InTiTaO$_{6}$ [P$\bar{3}$1c, No. 163]
functional: r²SCAN
distance to the convex hull: 41 meV/atom
cohesive energy (E$_{coh}$): 6.39 eV/atom
ρ: 6.97 g/cm³
formation energy per atom including spin-orbit coupling: -2.820 eV/atom

Tl$_{2}$GeTe$_{5}$ [P4/mbm, No. 127]
functional: r²SCAN+rVV10
formation energy: -0.19 eV/atom